Calculations on interstitially incorporated K in amorphous TeO₂ (net charge 0, mean of the cells) with HSE06 on r2SCAN geometries (remark: not checked against measurements; a learned potential made the glass; charge or spin leaves the guest in some cells; a lower path may be missing) yield a barrier to migrate 10 Å from its lowest site of 1.90 eV.

With r²SCAN, we obtain for an O atom (bonded to 1 Ga and 2 Zn at 1.83 to 1.96 Å) in amorphous phase of In-Ga-Zn-O with 1:3:6 cation stoichiometry (melt-quench model no. 5, without defects) (remark: such values missed their lab check; a learned potential made the glass) a quadrupole coupling C_Q of ¹⁷O of -4.07 MHz and a field-gradient asymmetry η of 0.82.